Simulation summary

Ti6GeSi2 in P31m | r²SCAN | lattice constant a 6.901 Å | lattice constant c 3.460 Å
monoclinic InGaP2 in Cm, (010) surface, thickness t = 8.0 Å | PBEsol+D3(BJ) | electron affinity 3.96 eV
CuAl5 in P-3m1, Ag substituting for Cu, 1 in 4 | GGA-PBEsol | density of states within about 0.4 eV of the Fermi level 0.401 states/eV per atom
tetragonal Cd2Hg2ZnS5 in I-4m2, (100) surface, thickness t = 4.0 Å | LDA | electron affinity 3.78 eV